Computed values

GGA-PBE run on Ti (Fm-3m), (111) surface, 19.0 Å film finished: DOS near EF (about ±0.2 eV) = 1.827 states/eV per atom
GGA-PBE run on CuAl6 (100) surface (No. 12), 5.6 Å thick film finished: DOS near EF (about ±0.2 eV) = 0.510 states/eV per atom
GGA-PBEsol run on Mg2Zn (001) surface (No. 12), 21.3 Å thick film (remark: doubtful: the k-mesh, or the interpolation on it, may be too coarse) finished: DOS near EF (about ±0.2 eV) = 0.386 states/eV per atom
GGA-PBEsol run on manganese dioxide, (100) thin film, approx. thickness 9 Å, S instead of the outermost O finished: DOS near EF (about ±0.2 eV) = 0.283 states/eV per atom, spin polarization ratio near the Fermi energy = 52.63 %, largest atomic spin magnetic moment = 2.797 Bohr magnetons
PBE+D3(BJ) run on Mo3ReS8 (No. 8), two-dimensional crystal, number of layers: 1 finished: DOS near EF (about ±0.2 eV) = 0.286 states/eV per atom
GGA-PBEsol run on ruthenium, (0001) thin film, approx. thickness 13 Å, Pd instead of the outermost Ru finished: DOS near EF (about ±0.2 eV) = 1.041 states/eV per atom
GGA-PBE run on LaPdGa3 (100) surface (No. 119), 8.5 Å thick film finished: DOS near EF (about ±0.2 eV) = 0.393 states/eV per atom
r²SCAN run on CrMo3C2N2 (No. 187) finished: DOS near EF (about ±0.2 eV) = 0.350 states/eV per atom
WC run on TiSi (Cmmm), (010) surface, 18.8 Å film finished: DOS near EF (about ±0.2 eV) = 0.671 states/eV per atom
rVV10 run on Hf3Ge2 (100) surface (No. 127), 3.5 Å thick film finished: DOS near EF (about ±0.2 eV) = 1.466 states/eV per atom
LDA run on CaNi2Si2 (I4/mmm), (100) surface, 6.0 Å film finished: DOS near EF (about ±0.2 eV) = 0.563 states/eV per atom
GGA-PBEsol run on D022 Pd3In (100) surface, 6.1 Å thick film finished: DOS near EF (about ±0.2 eV) = 0.752 states/eV per atom
rSCAN run on niobium carbide (110) surface (No. 216), 8.6 Å thick film finished: DOS near EF (about ±0.2 eV) = 0.336 states/eV per atom
vdW-DF2 run on rutile vanadium dioxide (001) surface (No. 136), 5.7 Å thick film finished: DOS near EF (about ±0.2 eV) = 0.471 states/eV per atom, spin polarization ratio near the Fermi energy = 99.86 %, largest atomic spin magnetic moment = 1.113 Bohr magnetons
GGA-PBEsol run on NbVN2 (11-20) surface (No. 156), 7.7 Å thick film finished: DOS near EF (about ±0.2 eV) = 0.608 states/eV per atom
r²SCAN+D3(BJ) run on MgAlB4 (100) surface (No. 71), 9.1 Å thick film finished: DOS near EF (about ±0.2 eV) = 0.162 states/eV per atom